DFT results

Compound & Space group & Functional & Remark & Result \\
\hline
SrAg$_{2}$Se$_{2}$ & I4/mmm & N12 & doubtful & average high-frequency dielectric constant 10.83; orientationally averaged refractive index in the long-wavelength limit 3.291 \\
CuAgMnSiTe$_{4}$ & I$\bar{4}$ & DFT-LDA & - & maximum local spin moment 4.050 μ_B \\
BaMg$_{2}$O$_{3}$ & Immm & rigid-ion Morse (force field) & - & volume per atom 13 A^3/atom \\
Pd$_{7}$Zn & Fm$\bar{3}$m & GFN1-xTB (tight binding) & without LO-TO splitting & maximum zone-center phonon frequency (no LO-TO splitting) 197 cm-1 \\